At the HSE06 level, BiLaNa2S3Te (Pm, #6) (-0.5% uniaxial strain along [001]) shows a calculated Eg^dir of 2.661 eV.

At the r²SCAN+D3(BJ)-ATM level, Hf2PtS5Se (P3m1) (+2% uniaxial strain along [1-100]) shows a strain-induced change in total energy of 3.982 meV atom⁻¹ and a uniaxial stress (+ tensile, − compressive) of 2.942 GPa.

According to PET-MAD-S 1.6 (machine-learned potential), the molybdenum vanadium nitride MoVN2 (P-6, #174) has a bulk elastic modulus of 287 GPa.

According to MACE-MPA-0 (machine-learned potential), C2Mo3N2Ti (P-3m1, #164) has a modulus of rigidity (Hill average) of 112.7 GPa, a Hill Young's modulus EH of 304.2 GPa, an elastic stiffness coefficient c11 of 499.5 GPa, an elastic stiffness coefficient c12 of 214.7 GPa, an elastic stiffness coefficient c13 of 253.4 GPa and an elastic stiffness coefficient c33 of 613.0 GPa.

At the r2SCAN level, the strontium osmium oxide SrOs2O6 (P-31m, #162) shows a V/N of 13.9 Å^3/atom.

According to HSE06, Br2Cl2Cs2Pt (Pmm2, #25) (-2% biaxial strain in the (001) plane) has a min. optical phonon freq. at Γ (imag. as negative) of 47.31 cm-1.

At the r2SCAN level, SiS2 (P3221) shows a calculated Eg of 2.85 eV.

According to GW (G0W0 from PBE), KHf2N3 (P-3m1) has a calculated Eg of 2.58 eV.

At the r²SCAN+rVV10 level, the zirconium manganese oxide ZrMn2O6 (P-31m, #162) (remark: not the ground state) shows a magnetic moment per atom of 0.67 Bohr magnetons per atom.

According to AM05, B2OPbS5Zr (P1, #1) (remark: doubtful: it includes the strain energy of another functional's geometry) has a ΔH_mix relative to PbB2ZrO6 (R-3) and PbB2ZrS6 (R-3) of 2.377 meV atom⁻¹.

According to PBEsol+SOC, intermetallic TiCoNiAl (Pmmm, #47) has an electronic density of states near the Fermi level (within about 0.2 eV) of 0.809 states/eV per atom.

According to HSE06, LiAg2Ga3O6 (C2/m) has a transverse wave speed cT in a polycrystalline solid of 2.636 km/s and an elastic Debye temperature θD of 389.7 K.

According to PBEsol, As2Ga4InSb3 (Imm2, #44) (+2% biaxial strain in the (001) plane, other dimensions held) has a strain-induced change in total energy of 8.008 meV atom⁻¹ and an average of the two in-plane principal stresses (tension taken as positive) of 2.253 GPa.

At the MACE-MPA-0 (machine-learned potential) level, K2Rb2SeTe (R3m) shows an enthalpy of formation of -1.05 eV per atom.

At the PBEsol level, YPdAs (F-43m) shows an elastic stiffness coefficient c44 of 45.95 GPa, a ν_VRH of 0.333, a vL (polycrystal) of 4.701 km/s, a transverse wave speed cT in a polycrystalline solid of 2.354 km/s and an elastic Debye temperature θD of 286.1 K.

At the PBEsol level, Ba2ReH7 (Cm) shows a bulk elastic modulus of 39 GPa.